Calculated properties

With r2SCAN with half a core hole, we obtain for an O atom (neighbours In at 2.12 Å (which has 6 O), In at 2.15 Å (6 O), In at 2.21 Å (6 O)) in In<sub>2</sub>O<sub>3</sub> in the amorphous state (defect-free quenched configuration #5, spectral broadening 1 eV, measured ZnO peak used as the energy calibration standard) (remark: such values missed their lab check; a learned potential made the glass) an onset of the O K-edge absorption (where the cross-section reaches 0.25 Mb) of 531.21 eV, a centroid of the O K-edge absorption (over 528 to 548 eV) of 537.91 eV, a peak energy of the O K-edge absorption (1st of 2 peaks) of 533.4 eV and a peak energy of the O K-edge absorption (2nd of 2 peaks) of 537.8 eV.

Calculations on the mean spectrum of 8 random O atoms in a-In–Ga–Zn–O with cation ratio In:Ga:Zn = 10:1:1 (defect-free quenched configuration #6, spectral broadening 1 eV, measured ZnO peak used as the energy calibration standard) with r2SCAN with a full core hole (remark: such values missed their lab check; a learned potential made the glass) yield an onset of the O K-edge absorption (where the cross-section reaches 0.25 Mb) of 531.49 eV, a centroid of the O K-edge absorption (over 528 to 548 eV) of 538.28 eV, a peak energy of the O K-edge absorption (1st of 2 peaks) of 533.5 eV and a peak energy of the O K-edge absorption (2nd of 2 peaks) of 537.7 eV.

Calculations on an O atom (of a hydroxyl; neighbours Zn at 2.06 Å (which has 4 O), In at 2.16 Å (5 O), In at 2.30 Å (6 O); H at 1.019 Å; 1.02 Å from the defect) at interstitial H (charge +1; as a hydroxyl; nearest metals Zn at 2.3 Å, Zn at 2.4 Å, In at 2.6 Å, In at 2.8 Å and In at 2.9 Å) in amorphous indium zinc oxide with an atomic In:Zn ratio of 1:3 (broadening of 1 eV, energy axis shifted so the ZnO peak matches experiment) with LAK with a full core hole on r2SCAN geometries (remark: such values missed their lab check; a learned potential made the glass) yield an onset of the O K-edge absorption (where the cross-section reaches 0.25 Mb) of 533.24 eV, a centroid of the O K-edge absorption (over 528 to 548 eV) of 539.35 eV, a peak energy of the O K-edge absorption (1st of 2 peaks) of 536.5 eV and a peak energy of the O K-edge absorption (2nd of 2 peaks) of 539.5 eV.

With r2SCAN with half a core hole, we obtain for an O atom (neighbours Zn at 1.98 Å (which has 4 O), Zn at 2.02 Å (4 O), Zn at 2.10 Å (3 O), Zn at 2.16 Å (4 O), Zn at 2.30 Å (4 O); 2.86 Å from the defect) at an O vacancy (charge 0; the missing O was bonded to 4 Zn; nearest metals Zn at 1.5 Å, Zn at 1.5 Å, Zn at 1.9 Å, Zn at 2.4 Å and Zn at 3.4 Å) in amorphous gallium zinc oxide with an atomic Ga:Zn ratio of 1:5 (broadening of 1 eV, energy axis shifted so the ZnO peak matches experiment) (remark: such values missed their lab check; a learned potential made the glass) an onset of the O K-edge absorption (where the cross-section reaches 0.25 Mb) of 531.09 eV, a centroid of the O K-edge absorption (over 528 to 548 eV) of 538.59 eV, a peak energy of the O K-edge absorption (1st of 3 peaks) of 534.2 eV, a peak energy of the O K-edge absorption (2nd of 3 peaks) of 538.1 eV and a peak energy of the O K-edge absorption (3rd of 3 peaks) of 546.9 eV.

With LAK with a full core hole on r2SCAN geometries, we obtain for an O atom (neighbours Zn at 2.08 Å (which has 4 O), In at 2.18 Å (5 O), In at 2.20 Å (6 O), In at 2.35 Å (6 O)) in amorphous In-Zn oxide (In:Zn = 5:1) (defect-free, quenched sample 2, 1 eV broadening, energy scale calibrated to ZnO's measured peak) (remark: such values missed their lab check; a learned potential made the glass) an onset of the O K-edge absorption (where the cross-section reaches 0.25 Mb) of 531.04 eV, a centroid of the O K-edge absorption (over 528 to 548 eV) of 538.19 eV, a peak energy of the O K-edge absorption (1st of 2 peaks) of 533.0 eV and a peak energy of the O K-edge absorption (2nd of 2 peaks) of 537.7 eV.

Calculations on the mean spectrum of 8 random O atoms in melt-quenched amorphous InGaZnO<sub>4</sub> (quench rate 270 K/ps) (defect-free quenched configuration #8, spectral broadening 1 eV, measured ZnO peak used as the energy calibration standard) with r2SCAN with a full core hole (remark: such values missed their lab check; a learned potential made the glass) yield an onset of the O K-edge absorption (where the cross-section reaches 0.25 Mb) of 531.78 eV, a centroid of the O K-edge absorption (over 528 to 548 eV) of 538.34 eV, a peak energy of the O K-edge absorption (1st of 2 peaks) of 533.6 eV and a peak energy of the O K-edge absorption (2nd of 2 peaks) of 537.9 eV.

Calculations on an O atom (neighbours Ga at 1.86 Å (which has 4 O), Zn at 2.04 Å (5 O), In at 2.18 Å (6 O), In at 2.46 Å (6 O)) in a-In–Ga–Zn–O with cation ratio In:Ga:Zn = 2:1:1 (defect-free quenched configuration #7, spectral broadening 1 eV, measured ZnO peak used as the energy calibration standard) with LAK with a full core hole on r2SCAN geometries (remark: such values missed their lab check; a learned potential made the glass) yield an onset of the O K-edge absorption (where the cross-section reaches 0.25 Mb) of 531.90 eV, a centroid of the O K-edge absorption (over 528 to 548 eV) of 538.30 eV and a peak energy of the O K-edge absorption (the only peak) of 537.7 eV.

With r2SCAN with half a core hole, we obtain for an O atom (neighbours Ga at 1.83 Å (which has 5 O), Ga at 1.90 Å (5 O), In at 2.23 Å (6 O)) in amorphous indium gallium oxide with an atomic In:Ga ratio of 1:2 (defect-free quenched configuration #8, spectral broadening 1 eV, measured ZnO peak used as the energy calibration standard) (remark: such values missed their lab check; a learned potential made the glass) an onset of the O K-edge absorption (where the cross-section reaches 0.25 Mb) of 532.65 eV, a centroid of the O K-edge absorption (over 528 to 548 eV) of 539.17 eV, a peak energy of the O K-edge absorption (1st of 3 peaks) of 534.5 eV, a peak energy of the O K-edge absorption (2nd of 3 peaks) of 537.0 eV and a peak energy of the O K-edge absorption (3rd of 3 peaks) of 539.8 eV.

Calculations on an O atom (of a hydroxyl; neighbours Ga at 1.89 Å (which has 4 O), In at 2.23 Å (6 O); H at 0.975 Å; 0.98 Å from the defect) at interstitial H (charge +1; as a hydroxyl; nearest metals Ga at 2.5 Å, In at 2.7 Å, In at 3.0 Å, Zn at 3.0 Å and Ga at 3.1 Å) in amorphous In-Ga-Zn oxide (In:Ga:Zn = 1:2:1) (1 eV broadening, energy scale calibrated to ZnO's measured peak) with r2SCAN with half a core hole (remark: such values missed their lab check; a learned potential made the glass) yield an onset of the O K-edge absorption (where the cross-section reaches 0.25 Mb) of 534.23 eV, a centroid of the O K-edge absorption (over 528 to 548 eV) of 540.19 eV, a peak energy of the O K-edge absorption (1st of 2 peaks) of 539.6 eV and a peak energy of the O K-edge absorption (2nd of 2 peaks) of 544.6 eV.

Calculations on an O atom (of a hydroxyl; neighbours In at 2.12 Å (which has 5 O), In at 2.25 Å (6 O), In at 2.44 Å (6 O); H at 1.042 Å; 1.04 Å from the defect) at interstitial H (charge +1; as a hydroxyl; nearest metals In at 2.6 Å, In at 2.6 Å, In at 2.7 Å, In at 2.7 Å and In at 2.8 Å) in a-In–Ga–Zn–O with cation ratio In:Ga:Zn = 5:1:3 (broadening of 1 eV, energy axis shifted so the ZnO peak matches experiment) with LAK with a full core hole on r2SCAN geometries (remark: such values missed their lab check; a learned potential made the glass) yield an onset of the O K-edge absorption (where the cross-section reaches 0.25 Mb) of 532.47 eV, a centroid of the O K-edge absorption (over 528 to 548 eV) of 539.68 eV, a peak energy of the O K-edge absorption (1st of 4 peaks) of 533.6 eV, a peak energy of the O K-edge absorption (2nd of 4 peaks) of 537.9 eV, a peak energy of the O K-edge absorption (3rd of 4 peaks) of 540.6 eV and a peak energy of the O K-edge absorption (4th of 4 peaks) of 546.0 eV.

With LAK with a full core hole on r2SCAN geometries, we obtain for an O atom (neighbours Ga at 1.83 Å (which has 4 O), Zn at 1.84 Å (4 O), Zn at 1.94 Å (5 O)) in amorphous gallium zinc oxide with an atomic Ga:Zn ratio of 1:2 (defect-free quenched configuration #3, spectral broadening 1 eV, measured ZnO peak used as the energy calibration standard) (remark: such values missed their lab check; a learned potential made the glass) an onset of the O K-edge absorption (where the cross-section reaches 0.25 Mb) of 531.92 eV, a centroid of the O K-edge absorption (over 528 to 548 eV) of 538.74 eV, a peak energy of the O K-edge absorption (1st of 3 peaks) of 535.5 eV, a peak energy of the O K-edge absorption (2nd of 3 peaks) of 537.1 eV and a peak energy of the O K-edge absorption (3rd of 3 peaks) of 542.1 eV.

With r2SCAN with half a core hole, we obtain for the mean spectrum of 8 random O atoms in amorphous In-Ga-Zn oxide (In:Ga:Zn = 2:3:1) (defect-free, quenched sample 5, 1 eV broadening, energy scale calibrated to ZnO's measured peak) (remark: such values missed their lab check; a learned potential made the glass) an onset of the O K-edge absorption (where the cross-section reaches 0.25 Mb) of 531.92 eV, a centroid of the O K-edge absorption (over 528 to 548 eV) of 538.93 eV, a peak energy of the O K-edge absorption (1st of 2 peaks) of 534.7 eV and a peak energy of the O K-edge absorption (2nd of 2 peaks) of 537.2 eV.

Calculations on an O atom (neighbours Ga at 1.94 Å (which has 4 O), Ga at 1.95 Å (4 O), Ga at 2.17 Å (5 O), In at 2.25 Å (5 O)) in amorphous indium gallium oxide with an atomic In:Ga ratio of 1:1 (defect-free quenched configuration #8, spectral broadening 1 eV, measured ZnO peak used as the energy calibration standard) with r2SCAN with a full core hole (remark: such values missed their lab check; a learned potential made the glass) yield an onset of the O K-edge absorption (where the cross-section reaches 0.25 Mb) of 532.96 eV, a centroid of the O K-edge absorption (over 528 to 548 eV) of 538.23 eV, a peak energy of the O K-edge absorption (1st of 2 peaks) of 534.9 eV and a peak energy of the O K-edge absorption (2nd of 2 peaks) of 538.2 eV.

With LAK with a full core hole on r2SCAN geometries, we obtain for an O atom (neighbours Ga at 1.84 Å (which has 4 O), In at 2.19 Å (5 O), In at 2.44 Å (5 O), In at 2.44 Å (6 O); 2.33 Å from the defect) at an O vacancy (charge 0; the missing O was bonded to 2 In and 2 Ga; nearest metals Ga at 1.6 Å, In at 2.1 Å, Ga at 2.2 Å, In at 2.4 Å and Ga at 3.4 Å) in amorphous indium gallium oxide with an atomic In:Ga ratio of 2:1 (broadening of 1 eV, energy axis shifted so the ZnO peak matches experiment) (remark: such values missed their lab check; a learned potential made the glass; the structure isn't a minimum in HSE06) an onset of the O K-edge absorption (where the cross-section reaches 0.25 Mb) of 531.08 eV, a centroid of the O K-edge absorption (over 528 to 548 eV) of 538.29 eV, a peak energy of the O K-edge absorption (1st of 3 peaks) of 532.4 eV, a peak energy of the O K-edge absorption (2nd of 3 peaks) of 537.6 eV and a peak energy of the O K-edge absorption (3rd of 3 peaks) of 545.3 eV.

With LAK with a full core hole on r2SCAN geometries, we obtain for an O atom (neighbours Zn at 1.94 Å (which has 3 O), Zn at 1.98 Å (4 O), Zn at 1.98 Å (4 O), In at 2.16 Å (5 O); 3.17 Å from the defect) at an O vacancy (charge +2; the missing O was bonded to 1 In and 2 Zn; nearest metals In at 2.2 Å, Zn at 2.7 Å, Zn at 2.8 Å, Zn at 2.8 Å and Zn at 3.0 Å) in a-In–Ga–Zn–O with cation ratio In:Ga:Zn = 5:1:6 (broadening of 1 eV, energy axis shifted so the ZnO peak matches experiment) (remark: such values missed their lab check; a learned potential made the glass; includes a lasting rearrangement of the glass) an onset of the O K-edge absorption (where the cross-section reaches 0.25 Mb) of 532.00 eV, a centroid of the O K-edge absorption (over 528 to 548 eV) of 538.39 eV, a peak energy of the O K-edge absorption (1st of 2 peaks) of 534.2 eV and a peak energy of the O K-edge absorption (2nd of 2 peaks) of 541.4 eV.

Calculations on an O atom (neighbours Zn at 1.93 Å (which has 5 O), Ga at 1.94 Å (3 O), Zn at 2.10 Å (4 O), Zn at 2.10 Å (4 O); 3.27 Å from the defect) at an O vacancy (charge 0; the missing O was bonded to 2 Ga and 2 Zn; nearest metals Zn at 1.5 Å, Ga at 1.5 Å, Zn at 2.3 Å, Ga at 2.3 Å and Ga at 3.5 Å) in a-In–Ga–Zn–O with cation ratio In:Ga:Zn = 1:3:2 (broadening of 1 eV, energy axis shifted so the ZnO peak matches experiment) with r2SCAN with a full core hole (remark: such values missed their lab check; a learned potential made the glass) yield an onset of the O K-edge absorption (where the cross-section reaches 0.25 Mb) of 532.13 eV, a centroid of the O K-edge absorption (over 528 to 548 eV) of 538.63 eV, a peak energy of the O K-edge absorption (1st of 2 peaks) of 535.0 eV and a peak energy of the O K-edge absorption (2nd of 2 peaks) of 544.2 eV.

With LAK with a full core hole on r2SCAN geometries, we obtain for a hydroxyl's O at interstitial H (charge +1) in amorphous In-Ga-Zn oxide (In:Ga:Zn = 1:4:1) (remark: such values missed their lab check; a learned potential made the glass; some sites include a lasting rearrangement of the glass) an onset of the O K-edge absorption (where the cross-section reaches 0.25 Mb, with 1 eV broadening, calibrated to ZnO's measured peak, mean over 32 sites) of 533.81 eV, an onset of the O K-edge absorption (where the cross-section reaches 0.25 Mb, with 1 eV broadening, calibrated to ZnO's measured peak, lowest of 32 sites) of 532.88 eV, an onset of the O K-edge absorption (where the cross-section reaches 0.25 Mb, with 1 eV broadening, calibrated to ZnO's measured peak, highest of 32 sites) of 534.49 eV, a scatter (1σ) of the onset of the O K-edge absorption (over 32 sites) of 0.34 eV, an onset of the O K-edge absorption (where the cross-section reaches 0.25 Mb, with 1 eV broadening, calibrated to ZnO's measured peak, mean over the 7 sites where it's bonded to 2 Ga) of 534.00 eV and an onset of the O K-edge absorption (where the cross-section reaches 0.25 Mb, with 1 eV broadening, calibrated to ZnO's measured peak, mean over the 6 sites where it's bonded to 1 Ga and 1 Zn) of 533.91 eV.

Calculations on an O atom (neighbours Zn at 1.89 Å (which has 4 O), Zn at 1.94 Å (4 O), Zn at 1.95 Å (4 O)) in a-In–Ga–Zn–O with cation ratio In:Ga:Zn = 1:1:4 (defect-free quenched configuration #6, spectral broadening 1 eV, measured ZnO peak used as the energy calibration standard) with LAK with a full core hole on r2SCAN geometries (remark: such values missed their lab check; a learned potential made the glass) yield an onset of the O K-edge absorption (where the cross-section reaches 0.25 Mb) of 531.42 eV, a centroid of the O K-edge absorption (over 528 to 548 eV) of 538.59 eV, a peak energy of the O K-edge absorption (1st of 4 peaks) of 533.4 eV, a peak energy of the O K-edge absorption (2nd of 4 peaks) of 536.2 eV, a peak energy of the O K-edge absorption (3rd of 4 peaks) of 541.2 eV and a peak energy of the O K-edge absorption (4th of 4 peaks) of 545.9 eV.

Calculations on an O atom (neighbours Ga at 1.81 Å (which has 4 O), Ga at 1.84 Å (4 O), Zn at 2.11 Å (4 O); 3.52 Å from the defect) at an O vacancy (charge +2; the missing O was bonded to 2 Ga and 1 Zn; nearest metals Zn at 2.5 Å, Ga at 2.9 Å, Ga at 2.9 Å, Zn at 2.9 Å and Ga at 3.1 Å) in amorphous Ga-Zn oxide (Ga:Zn = 1:1) (1 eV broadening, energy scale calibrated to ZnO's measured peak) with r2SCAN with a full core hole (remark: such values missed their lab check; a learned potential made the glass; includes a lasting rearrangement of the glass) yield an onset of the O K-edge absorption (where the cross-section reaches 0.25 Mb) of 532.24 eV, a centroid of the O K-edge absorption (over 528 to 548 eV) of 538.54 eV, a peak energy of the O K-edge absorption (1st of 3 peaks) of 534.5 eV, a peak energy of the O K-edge absorption (2nd of 3 peaks) of 538.0 eV and a peak energy of the O K-edge absorption (3rd of 3 peaks) of 541.5 eV.

Calculations on an O atom (neighbours Ga at 1.92 Å (which has 6 O), In at 2.13 Å (6 O), In at 2.20 Å (6 O), In at 2.23 Å (5 O)) in amorphous indium gallium oxide with an atomic In:Ga ratio of 3:1 (defect-free quenched configuration #6, spectral broadening 1 eV, measured ZnO peak used as the energy calibration standard) with r2SCAN with a full core hole (remark: such values missed their lab check; a learned potential made the glass) yield an onset of the O K-edge absorption (where the cross-section reaches 0.25 Mb) of 531.96 eV, a centroid of the O K-edge absorption (over 528 to 548 eV) of 539.00 eV, a peak energy of the O K-edge absorption (1st of 4 peaks) of 533.5 eV, a peak energy of the O K-edge absorption (2nd of 4 peaks) of 535.0 eV, a peak energy of the O K-edge absorption (3rd of 4 peaks) of 537.0 eV and a peak energy of the O K-edge absorption (4th of 4 peaks) of 541.2 eV.

With r2SCAN with half a core hole, we obtain for an O atom (neighbours Ga at 1.84 Å (which has 4 O), Ga at 1.90 Å (5 O), In at 2.13 Å (5 O)) in amorphous In-Ga oxide (In:Ga = 1:5) (defect-free, quenched sample 5, 1 eV broadening, energy scale calibrated to ZnO's measured peak) (remark: such values missed their lab check; a learned potential made the glass) an onset of the O K-edge absorption (where the cross-section reaches 0.25 Mb) of 532.70 eV, a centroid of the O K-edge absorption (over 528 to 548 eV) of 538.78 eV and a peak energy of the O K-edge absorption (the only peak) of 536.4 eV.

With r2SCAN with a full core hole, we obtain for an O atom (neighbours In at 2.13 Å (which has 5 O), In at 2.29 Å (5 O), In at 2.32 Å (6 O), In at 2.33 Å (5 O); 2.4 Å from the defect) at an O vacancy (charge 0; the missing O was bonded to 3 In; nearest metals In at 1.9 Å, In at 1.9 Å, In at 2.5 Å, In at 3.0 Å and Ga at 3.4 Å) in a-In–Ga–Zn–O with cation ratio In:Ga:Zn = 3:2:1 (broadening of 1 eV, energy axis shifted so the ZnO peak matches experiment) (remark: such values missed their lab check; a learned potential made the glass) an onset of the O K-edge absorption (where the cross-section reaches 0.25 Mb) of 531.07 eV, a centroid of the O K-edge absorption (over 528 to 548 eV) of 537.98 eV, a peak energy of the O K-edge absorption (1st of 5 peaks) of 532.4 eV, a peak energy of the O K-edge absorption (2nd of 5 peaks) of 535.3 eV, a peak energy of the O K-edge absorption (3rd of 5 peaks) of 537.8 eV and a peak energy of the O K-edge absorption (4th of 5 peaks) of 541.0 eV.

With r2SCAN with a full core hole, we obtain for an O atom (neighbours Zn at 1.90 Å (which has 4 O), Zn at 1.92 Å (4 O), Zn at 1.96 Å (4 O), Zn at 2.34 Å (4 O); 2.35 Å from the defect) at an O vacancy (charge 0; the missing O was bonded to 1 Ga and 3 Zn; nearest metals Zn at 1.5 Å, Ga at 1.6 Å, Zn at 2.0 Å, Zn at 2.7 Å and Zn at 3.5 Å) in amorphous In-Ga-Zn oxide (In:Ga:Zn = 1:3:6) (1 eV broadening, energy scale calibrated to ZnO's measured peak) (remark: such values missed their lab check; a learned potential made the glass) an onset of the O K-edge absorption (where the cross-section reaches 0.25 Mb) of 531.54 eV, a centroid of the O K-edge absorption (over 528 to 548 eV) of 538.57 eV, a peak energy of the O K-edge absorption (1st of 3 peaks) of 533.5 eV, a peak energy of the O K-edge absorption (2nd of 3 peaks) of 536.9 eV and a peak energy of the O K-edge absorption (3rd of 3 peaks) of 545.1 eV.

Calculations on an O atom (neighbours Ga at 1.85 Å (which has 4 O), Ga at 1.88 Å (3 O), Zn at 2.18 Å (5 O); 2.71 Å from the defect) at an O vacancy (charge 0; the missing O was bonded to 3 Ga; nearest metals Ga at 1.5 Å, Ga at 1.9 Å, Ga at 2.5 Å, Ga at 3.1 Å and Ga at 3.5 Å) in amorphous gallium zinc oxide with an atomic Ga:Zn ratio of 5:1 (broadening of 1 eV, energy axis shifted so the ZnO peak matches experiment) with r2SCAN with half a core hole (remark: such values missed their lab check; a learned potential made the glass) yield an onset of the O K-edge absorption (where the cross-section reaches 0.25 Mb) of 532.26 eV, a centroid of the O K-edge absorption (over 528 to 548 eV) of 538.64 eV, a peak energy of the O K-edge absorption (1st of 2 peaks) of 535.4 eV and a peak energy of the O K-edge absorption (2nd of 2 peaks) of 537.4 eV.

With LAK with a full core hole on r2SCAN geometries, we obtain for an O atom (neighbours Zn at 1.95 Å (which has 4 O), Zn at 1.99 Å (4 O), Zn at 1.99 Å (4 O), Zn at 2.05 Å (5 O)) in amorphous indium zinc oxide with an atomic In:Zn ratio of 1:5 (defect-free quenched configuration #5, spectral broadening 1 eV, measured ZnO peak used as the energy calibration standard) (remark: such values missed their lab check; a learned potential made the glass) an onset of the O K-edge absorption (where the cross-section reaches 0.25 Mb) of 532.15 eV, a centroid of the O K-edge absorption (over 528 to 548 eV) of 538.86 eV, a peak energy of the O K-edge absorption (1st of 3 peaks) of 534.4 eV, a peak energy of the O K-edge absorption (2nd of 3 peaks) of 537.7 eV and a peak energy of the O K-edge absorption (3rd of 3 peaks) of 542.4 eV.

With r2SCAN with half a core hole, we obtain for an O atom (neighbours Zn at 1.98 Å (which has 4 O), Zn at 2.00 Å (5 O), In at 2.21 Å (6 O), In at 2.36 Å (6 O)) in amorphous indium zinc oxide with an atomic In:Zn ratio of 1:2 (defect-free quenched configuration #7, spectral broadening 1 eV, measured ZnO peak used as the energy calibration standard) (remark: such values missed their lab check; a learned potential made the glass) an onset of the O K-edge absorption (where the cross-section reaches 0.25 Mb) of 531.28 eV, a centroid of the O K-edge absorption (over 528 to 548 eV) of 538.34 eV, a peak energy of the O K-edge absorption (1st of 3 peaks) of 533.1 eV, a peak energy of the O K-edge absorption (2nd of 3 peaks) of 537.2 eV and a peak energy of the O K-edge absorption (3rd of 3 peaks) of 544.2 eV.

With r2SCAN with half a core hole, we obtain for an O atom (neighbours Zn at 1.88 Å (which has 3 O), In at 2.07 Å (5 O), In at 2.15 Å (5 O), Zn at 2.22 Å (5 O)) in a-In–Ga–Zn–O with cation ratio In:Ga:Zn = 2:1:3 (defect-free quenched configuration #3, spectral broadening 1 eV, measured ZnO peak used as the energy calibration standard) (remark: such values missed their lab check; a learned potential made the glass) an onset of the O K-edge absorption (where the cross-section reaches 0.25 Mb) of 531.67 eV, a centroid of the O K-edge absorption (over 528 to 548 eV) of 538.77 eV, a peak energy of the O K-edge absorption (1st of 2 peaks) of 534.4 eV and a peak energy of the O K-edge absorption (2nd of 2 peaks) of 542.6 eV.

Calculations on an O atom (neighbours Ga at 1.86 Å (which has 5 O), Ga at 1.88 Å (4 O), Ga at 2.01 Å (4 O); 2.1 Å from the defect) at an O vacancy (charge +2; the missing O was bonded to 3 Ga; nearest metals Ga at 1.9 Å, Ga at 2.2 Å, Ga at 2.9 Å, Ga at 3.0 Å and Ga at 3.2 Å) in Ga<sub>2</sub>O<sub>3</sub> in the amorphous state (broadening of 1 eV, energy axis shifted so the ZnO peak matches experiment) with r2SCAN with half a core hole (remark: such values missed their lab check; a learned potential made the glass; includes a lasting rearrangement of the glass) yield an onset of the O K-edge absorption (where the cross-section reaches 0.25 Mb) of 532.75 eV, a centroid of the O K-edge absorption (over 528 to 548 eV) of 539.06 eV, a peak energy of the O K-edge absorption (1st of 4 peaks) of 534.8 eV, a peak energy of the O K-edge absorption (2nd of 4 peaks) of 537.7 eV, a peak energy of the O K-edge absorption (3rd of 4 peaks) of 539.6 eV and a peak energy of the O K-edge absorption (4th of 4 peaks) of 542.9 eV.

With r2SCAN with a full core hole, we obtain for an O atom (of a hydroxyl; neighbours Zn at 2.10 Å (which has 4 O), In at 2.16 Å (6 O), In at 2.25 Å (6 O); H at 0.989 Å; 0.99 Å from the defect) at interstitial H (charge +1; as a hydroxyl; nearest metals Zn at 2.4 Å, Zn at 2.5 Å, Ga at 2.6 Å, In at 2.7 Å and In at 2.8 Å) in amorphous In-Ga-Zn oxide (In:Ga:Zn = 4:2:3) (1 eV broadening, energy scale calibrated to ZnO's measured peak) (remark: such values missed their lab check; a learned potential made the glass) an onset of the O K-edge absorption (where the cross-section reaches 0.25 Mb) of 533.47 eV, a centroid of the O K-edge absorption (over 528 to 548 eV) of 539.43 eV and a peak energy of the O K-edge absorption (the only peak) of 538.5 eV.

With LAK with a full core hole on r2SCAN geometries, we obtain for an O atom (neighbours Ga at 1.81 Å (which has 4 O), Ga at 1.85 Å (4 O), Zn at 2.00 Å (4 O)) in amorphous Ga-Zn oxide (Ga:Zn = 2:1) (defect-free, quenched sample 7, 1 eV broadening, energy scale calibrated to ZnO's measured peak) (remark: such values missed their lab check; a learned potential made the glass) an onset of the O K-edge absorption (where the cross-section reaches 0.25 Mb) of 532.49 eV, a centroid of the O K-edge absorption (over 528 to 548 eV) of 538.69 eV, a peak energy of the O K-edge absorption (1st of 3 peaks) of 534.9 eV, a peak energy of the O K-edge absorption (2nd of 3 peaks) of 540.3 eV and a peak energy of the O K-edge absorption (3rd of 3 peaks) of 545.7 eV.